crystal  space group  case  experiment  theory  theoretical band gap [eV]
AuBi2Sb  R-3m  (10-10) surface, 7.4 Å film  -  HISS  0.0
ordered Mg2In2.5Ga0.5  P4/mmm  -  -  HSE12s  0.0
Sc2SiS  R-3m  -  -  r²SCAN  0.0
Ni5Pt6P  Immm  (001) slab, 11.5 Å slab  -  r²SCAN  0.0
Ti3Mo2Pt  Cmmm  -  -  r2SCAN+SOC  0.0
stannic sulfide  R-3m  -  SnS2 (2H, P-3m1): band gap 2.2 eV (indirect)  HSE06+D3  2.4
GaIn5P6  C2  (100) slab, 18.5 Å slab  -  HISS  2.1
Tl2ZrBr6  -  (001) film, about 12 Å thick (on the ordered crystal's own axes), with Cl for the outermost Br  -  N12-SX  3.7
YFeAl4  Pmma  (001) surface, 20.0 Å film  -  mBEEF  0.0
RhTeBr  P21/m  2D sheet, 4 layers thick  -  HSE06+D3  1.1
Cu3Au-type Cu3Pd  -  (311) slab, 5.5 Å slab  bulk Cu3Pd (Fm-3m): band gap 0 eV (a metal, no gap)  HSE06  0.0
SrCaMgP2  -  (110) film, about 8 Å thick (on the ordered crystal's own axes), with Hg for the outermost Ca  -  HISS  1.7
Ag2Cu3  P4/nmm  (110) surface, 8.1 Å film  -  HSE06  0.0
Pt2Nb  Immm  -  -  HISS  0.0
CrCdTlCl6  P312  -  -  r2SCAN+rVV10  2.5
Sn4CuCo  P4/mmm  (101) slab, 10.8 Å slab  -  r²SCAN  0.0
BiScO3  Pnma  (100) slab, 11.7 Å slab  -  SOGGA  2.3
Cd2Rb2OSe2  C2/m  (010) slab, 4.3 Å slab  -  HISS  2.5
Nb2HfCN2  I4mm  (110) slab, 4.4 Å slab  -  HSE06  0.0
tristrontium diarsenide  Immm  (010) slab, 11.9 Å slab  -  PBEsol  0.2
thortveitite-type Sc2Ge2O7  C2/m  (110) surface, 5.1 Å film  -  r²SCAN  4.5
AuScBa  P4/nmm  (100) slab, 7.2 Å slab  -  HSE06  0.0
ZnMg3Ge2Si2O12  P1  -  -  revTPSS  3.3
In2Ca2LiNaF12  P3  -  -  SCAN0  8.0